DFT results

We ran HSE06 on the Mn(La) defect in A-type lanthanum oxide (charge +2, spin 1, about C3v symmetry, nucleus: La with 7 O at 2.35 to 2.73 Å, 4.03 Å from the atom with the most spin, mean of 6 alike) (remark: hardly checked against measurements for such a metal; the isotropic part lacks core polarization) and found that its principal ¹³⁹La hyperfine value (smallest in size) is 0.15 MHz, its principal ¹³⁹La hyperfine value (middle in size) is 1.21 MHz and its principal ¹³⁹La hyperfine value (largest in size) is 1.40 MHz.